Simulation summary

| Formula | Symmetry | Method | Result | lab value |
|---|---|---|---|---|
| wurtzite AlN | P63mc | r2SCAN | density 3.27 g/cm³; energy above competing phases -1623 meV/atom; cohesive energy 5.82 eV/atom | density = 3.26 g/cm³ (2H), cohesive energy = 5.83 eV per atom (wurtzite) |
| cubic RbK₂Bi | Fm-3m | r²SCAN+rVV10 | density 3.89 g/cm³; energy above competing phases -19 meV/atom; cohesive energy 1.83 eV/atom | - |
| tetragonal ordered Mg₀.₅Zn₀.₅S | P-4m2 | r2SCAN | density 3.03 g/cm³; cohesive energy 3.57 eV/atom | - |